DFT results

When trigonal Ga₂GeS₄ [P3̄m1] is calculated with r²SCAN+rVV10, the mass density is 3.78 g/cm^3, the energy relative to competing phases is 85 meV atom⁻¹ and the cohesive energy of the solid is 3.79 eV/atom.
We ran r²SCAN on hexagonal Bi₃Dy₃PdRh₂ [P6̄2m] and found that its mass density is 11.66 g/cm^3, its energy relative to competing phases is 83 meV atom⁻¹ and its N(EF) is 0.48 per eV per atom.